First-principles data

[GGA-PBEsol] RbRuO3 (P21/c), on the lattice of KRuO3: average nearest-neighbor distance ⟨d_NN⟩ = 1.984 Å, mean Rb-site bond distance (CN = 5) = 2.833 Å
[r²SCAN] PdNiInSn (P4mm), on the lattice of PdNiInBi: average nearest-neighbor distance ⟨d_NN⟩ = 2.676 Å, mean Sn-site bond distance (CN = 6) = 2.779 Å